First-principles data

We ran MS-B86bl on the magnesium molybdenum nitride Mg3MoN4 [Pmn2_1, #31] (remark: doubtful) and found that its electron effective mass is 2.06 mₑ.